Q: What does r2SCAN ΔSCF on r2SCAN+rVV10 geometries give for a surface Al atom (bonded to 3 N, and to F of the adsorbate; 0.2 Å below the adsorbate-free surface's top heavy atom; one of 2 alike) beside intact adsorbed hexafluoroacetylacetone (enol) on bare AlN (10-10) substrate (coverage 1.08 per nm²) (remark: its lab check passed, but had no case like this; its calibration, in a metal, may not carry over; at best metastable, as a reacted form is lower)?
A: The core-level Al 2p3/2 binding energy (from the vacuum level of the adsorbate-free surface, calibrated to one measured line) is 78.33 eV.